Computed values

(001) ZrGeO4 surface in I41/a, tetragonal, 5.3 Å film
functional: PBEsol
conduction band minimum below the vacuum level: 3.82 eV

(001) B1 PbS surface, 5.9 Å film
functional: revPBE
conduction band minimum below the vacuum level: 2.59 eV
observed: PbS (Fm-3m): electron affinity 4.6 eV (300 K)

(11-20) ordered Cd0.5Hg0.5Se0.5Te0.5 surface in P3m1, trigonal, 8.9 Å film
functional: PBE
conduction band minimum below the vacuum level: 4.27 eV

ordered In0.5Al0.25Ga0.25Se, 2D sheet
functional: PBEsol
conduction band minimum below the vacuum level: 3.84 eV

(010) Zn2SiO4 surface in Pbam, orthorhombic, 9.4 Å film
functional: PBEsol
conduction band minimum below the vacuum level: 3.67 eV

(110) TiPdSi surface in F-43m, cubic, 4.1 Å film
functional: HSE03
remark: doubtful: the step to a band edge, which was taken from another method's bands, may not hold here
conduction band minimum below the vacuum level: 3.78 eV

ordered AlSe0.5S0.5 in P63mc, hexagonal, 2D sheet, 2 layers
functional: HSE06
remark: doubtful
conduction band minimum below the vacuum level: 3.88 eV

AlBN2, 2D sheet
functional: revPBE
conduction band minimum below the vacuum level: 1.57 eV